Crystal; Symmetry; System; Functional; Remark; Result
Ni2FeO4; Fd-3m; -; r2SCAN; -; "D_calc 5.73 g/cm^3; ΔE vs. competing phases -10 meV per atom; atomisation energy per atom 4.98 eV atom⁻¹; electronic DOS g(E_F) 0.37 per eV per atom"
lutetium carbodiimide; C2/m, No. 12; He interstitial (He_i); r2SCAN; -; "He–host binding energy for a single guest atom -0.63 eV; V(host + one He atom) − V(host) 2.5 Å3; M_tot(host cell + one He atom) − M_tot(host cell) 0.00 μ_B"
Sc2CoGa; P4/mmm, No. 123; -; r2SCAN; -; ΔE_f -0.53 eV atom⁻¹
Ag4TiNb3O12; R3c, No. 161; -; r2SCAN; the magnetic order is undecided; total magnetic moment per atom 0.05 μ_B/atom
Na2LaNiGa2Al19O35; P-1; -; r2SCAN; -; average volume per atom 10.2 A^3/atom
LaPrSn6; P4/mmm, No. 123; -; r2SCAN; -; average volume per atom 27.4 A^3/atom
Ta14Te7Se19; R3, No. 146; -; r²SCAN+rVV10; -; ΔE_f -0.78 eV atom⁻¹
Li2TiN2; P42/nmc, No. 137; -; HSE06; -; calculated energy gap 2.85 eV
Nb5In; P4/mmm, No. 123; -; r2SCAN; -; average volume per atom 18.6 A^3/atom
La7Tl (111); Fm-3m, No. 225; -; r2SCAN; -; adsorption energy of intact CH4 (r²SCAN) -0.18 eV
TaCoSi; Pnma, No. 62; -; r2SCAN; -; "D_calc 11.38 g/cm^3; ΔE vs. competing phases -119 meV per atom; atomisation energy per atom 6.46 eV atom⁻¹; electronic DOS g(E_F) 0.22 per eV per atom"
Ag2SnSe2S; Cmc21; -; r²SCAN+rVV10; -; incompressibility 48 GPa